Simulation summary

According to DFT-PBEsol, Cu2Ag2Co (I4/mmm) has a density of states within about 0.2 eV of the Fermi energy of 0.757 states/eV per atom, a spin polarisation in the vicinity of the Fermi level of -61.84 % and a largest on-site spin moment of 1.478 μ_B.
At the BLYP level, the Nb3Ti2N5(010) surface (C2/m) (4.3 Å film) (remark: doubtful) shows a density of states within about 0.2 eV of the Fermi energy of 0.683 states/eV per atom.
At the DFT-r2SCAN level, the TcSr2O4(001) surface (I4/mmm) (6.4 Å film) shows a density of states within about 0.2 eV of the Fermi energy of 0.343 states/eV per atom.
At the PBEsol+D3(BJ) level, a film with its surfaces parallel to the (100) planes of InAg2Mg2 (about 8 Å thick (on the ordered crystal's own axes)) shows a density of states within about 0.2 eV of the Fermi energy of 0.395 states/eV per atom.